According to r²SCAN, ScCoNiAl (F-43m) has a Sc 3d partial density of states at the Fermi level per eV per Sc atom of 0.43, a Co 3d partial density of states at the Fermi level per eV per Co atom of 0.27, a Ni 3d partial density of states at the Fermi level per eV per Ni atom of 0.33 and an Al 3p partial density of states at the Fermi level per eV per Al atom of 0.26.

According to r²SCAN+rVV10 shifted to the HSE06 gap, monoclinic Tl2HgI2F2 (C2/m, monoclinic) has a real part of the refractive index at 589 nm with the electric field 25° off the a axis of 2.23, a nb(589 nm) of 2.50 and an index of refraction at 589 nm for light polarized 12° from the c-axis of 2.52.

At the r²SCAN level, hexagonal Sc3Zr2Bi3 (P63/mcm, hexagonal) shows a plasma frequency of 2.80 eV, an rms band velocity at the Fermi level of 3.97 ×10⁵ m/s, a product of electrical resistivity ρ and carrier mean free path λ of 26.6 ×10⁻¹⁶ Ω m², a smallest principal plasma frequency of 2.33 eV, a largest principal value of ωp of 3.55 eV and a ρλ product along the best axis of 18.7 ×10⁻¹⁶ Ω m².

At the r²SCAN level, monoclinic YAsO4 (P21/c, monoclinic) shows a dNN(As–O) of 1.69 Å and a dNN(Y–O) of 2.32 Å.

At the r²SCAN level, Zr5CS5 (C2/m) shows a Vzz at the C nucleus of 2.14 ×10²¹ V/m² and an EFG asymmetry parameter η at the C site of 0.20.

At the HSE level, monoclinic AlPSe4 (C2/c, monoclinic) shows a calculated Eg of 2.3 eV.

At the r²SCAN level, tetragonal Hf4AlSn (I422, tetragonal) shows a total DOS at the Fermi energy calculated with SOC of 0.55 per eV per atom.

According to r²SCAN, hexagonal UCu5Sn (P63/mmc, hexagonal) has a formation energy from the elements of -0.1 eV atom⁻¹.